Calculated properties

Crystal  Case  Functional  Remark  Result
a-InGaZnO4 obtained at a quenching rate of 270 K ps⁻¹  O atom (of a hydroxyl; neighbours In at 2.22 Å (which has 6 O), In at 2.24 Å (3 O), Zn at 2.24 Å (5 O); H at 0.967 Å; 0.97 Å from the defect) at interstitial H (charge -1; as a hydroxyl; nearest metals Zn at 2.5 Å, In at 2.5 Å, In at 2.7 Å, Zn at 2.7 Å and Zn at 2.8 Å)  r²SCAN  not checked against measurements; a learned potential made the glass; the structure isn't a minimum in HSE06; it may ionize in a larger cell; metals trap two of the electrons, and in HSE06 such forms are almost never as stable as charge +1; includes a lasting rearrangement of the glass; without the cell's charged background, about 0.2 eV higher per unit of positive charge; with the core hole its sign may differ  initial-state O 1s binding-energy shift (relative to its element's mean in the defect-free film) 0.60 eV; initial-state O 1s binding-energy shift (relative to the same atom without the defect) 1.18 eV
HfO2 (amorphous, bare surface)  reaction MoO2Cl2 → MoO2Cl* + Cl* (dissociative adsorption), calculated in a cell of 1.19 square nanometers  RPBE//r²SCAN+rVV10  not checked against measurements; one patch of a glass that a learned potential made  reaction energy (from the separated reactants to the product) -1.03 eV; reaction energy (from the separated reactants to the product, at the best site found) -1.71 eV
amorphous indium gallium zinc oxide with an atomic ratio of In:Ga:Zn = 4:2:3  O atom (neighbours Zn at 1.86 Å (which has 4 O), Zn at 1.94 Å (4 O), In at 2.06 Å (4 O)), undefected host, quenched structure no. 3, broadening width 1 eV, energies corrected to reproduce the experimental peak in ZnO  r²SCAN with a full core hole  not checked against measurements; a learned potential made the glass  peak cross-section of the O K-edge absorption (1st of 3 peaks) 0.81 Mb; peak cross-section of the O K-edge absorption (2nd of 3 peaks) 1.17 Mb; peak cross-section of the O K-edge absorption (3rd of 3 peaks) 0.44 Mb
single Cs atom on freestanding 1H-phase TaS2 monolayer with two S vacancies on opposite faces at nearest sites  at the highest point of the minimum-energy path through the sheet  rev-vdW-DF2  -  distance from the sheet's mid-plane 0.02 Å; Bader charge of Cs 0.62 e; Hirshfeld moment of Cs 0.00 μB; net spin moment 0 μB; shortest Cs-Ta distance 2.91 Å; shortest Cs-S distance 3.08 Å
F_O defect in a-In-Ga-Zn-O with a cation ratio of In:Ga:Zn = 1:2:1  charge -1, as a fluoride ion, with two electrons trapped near it, with F bonded to Zn at 2.01 Å, Ga at 2.15 Å  r²SCAN  a learned potential made the glass; the ion has left its site, so it's more like an interstitial near a neutral vacancy  highest harmonic wavenumber of the defect's atoms, with the host held 345 cm-1; Bader charge of that F -0.81 e
amorphous In-Ga-Zn oxide (In:Ga:Zn = 2:1:3)  Zn atom (bonded to 4 O; 3.85 Å from the defect) at an O vacancy (charge +2; the missing O was bonded to 1 In, 1 Ga and 2 Zn; nearest metals Zn at 2.1 Å, Zn at 2.1 Å, In at 2.4 Å, Ga at 2.6 Å and In at 3.0 Å)  HSE06 on r²SCAN geometries  such values missed their lab check; a learned potential made the glass  quadrupole coupling C_Q of ⁶⁷Zn 9.1 MHz
wz-GaN with a cation-site B concentration of 16.7%  (0001) film, in-plane biaxial strain +2%, a single quasi-random Ga40B8N48 configuration  HSE06 on r²SCAN+rVV10 geometries  this method missed its lab check  computed band gap (counting any defect levels) 3.07 eV
gas-phase dissociative ionization e⁻ + HfEtCl2 → HfCl2 + C2H5⁺ + 2 e⁻  -  PBE0-D3(BJ)//ωB97X-D3(BJ)  not checked against measurements  thermochemical threshold energy at 0 K 11.10 eV